DFT results

At the HSE06 level, H at an interstitial site in amorphous InGaZnO$_{4}$ formed by cooling at 270 K/ps (168-atom sample no. 3, Fermi level at the conduction band minimum, against ½H2) (remark: a learned potential made the glass; not checked against measurements) shows a formation energy at the most stable site (charge +1) of -1.40 eV and a formation energy at the most stable site (charge -1, counting only the hydride at -1) of 0.66 eV.